Computed values

compound & symmetry & theory & result \\
\hline
Na$_{5}$BiP$_{4}$O$_{14}$ & P$\bar{1}$, #2 & r2SCAN & formation energy -2.34 eV per atom \\
RbCuScCl6 & C2 & r²SCAN+rVV10 & magnetic moment 0.11 μB per atom \\